Computed values

formula, space group, system, functional, remark, result
PbMgSnTe3 (lead magnesium tin telluride), P3m1, -, LDA, doubtful: it includes the strain energy of another functional's geometry, E_form -0.47 eV atom⁻¹
intermetallic MgZrCo4, F-43m, -, HSE06, -, net magnetic moment μ 1.01 μ_B/atom
intermetallic Cr2Fe4CoRu, P-4m2, "(1,1) superlattice", PET-OMat-S (machine-learned potential), -, atomic volume 11.7 Å³ per atom
YInN, P3m1, 2 + 2 superlattice, LAK, -, calculated band gap Eg 0.00 eV